Calculated properties

compound	system	theory	remark	film–electrode spacing, measured from the outermost cations to the first electrode plane [angstrom]	intralayer buckling of the electrode's 1st layer [angstrom]	QTAIM charge per unit area on the closer half of the electrode [e/nm²]	average net charge on the film's outermost oxygen atoms from Bader analysis [e]	maximum O–cation rumpling at the film's termination (positive for O outward) [angstrom]
shorted FeCAP made of (001)-oriented Pca21 HfO<sub>2</sub> and Mo(110) electrodes	8 cation planes thick, bcc Mo strained to fit the film, abrupt single-domain model, polarization counted from cubic fluorite, with 1/2 O added for each outermost cation at its top interface, polarized away from the top interface, at the interface that the polarization points toward	r²SCAN+rVV10	not checked against measurements	2.57	0.39	-0.30	-1.26	0.84
a shorted capacitor of tetragonal (P4mm) PbTiO3 (001) on SrO-ended SrRuO3(001) and under Al(001)	17 cation planes thick, ending in TiO2, cubic perovskite SrRuO3 and fcc Al strained to fit the film, abrupt single-domain model, polarized away from the top interface, at the interface that the polarization points toward	r²SCAN+rVV10	not checked against measurements; an electrode reconstructed	1.94	0.30	-0.59	-1.29	-0.21
shorted FeCAP made of (001)-oriented Pca21 Hf<sub>0.5</sub>Zr<sub>0.5</sub>O<sub>2</sub> and W(110) electrodes	8 cation planes thick, ordered alloy, bcc W strained to fit the film, abrupt single-domain model, polarization counted from cubic fluorite, with Pt in place of the metal of the electrode's first plane at its top interface, polarized toward the top interface, at the interface that the polarization points toward	r²SCAN+rVV10	not checked against measurements; an electrode reconstructed; the film reconstructed here	2.57	0.14	-2.69	-1.25	0.40
short-circuited Pt/BaTiO<sub>3</sub>/Pt heterostructure (tetragonal P4mm film, all layers (001)-oriented)	17 cation planes thick, ending in TiO2, fcc Pt strained to fit the film, abrupt single-domain model, with Sn in place of all the outermost cations at its top interface, polarized toward the top interface, reached by spontaneous reversal from the opposite polarity, at the interface that the polarization points away from	r²SCAN+rVV10	not checked against measurements	2.19	0.00	0.63	-1.14	0.08